Crystal; Space group; Functional; Result
Co1 Rb3 Rh2 S6; C2/m; r2SCAN meta-GGA; "average Bader charge of Rb 0.78 e; average Bader charge of Co 0.84 e; average Bader charge of Rh 0.60 e; average Bader charge of S -0.73 e"
K4La3PuO8; R-3m; r2SCAN+U; net magnetization 0.00 Bohr magnetons per atom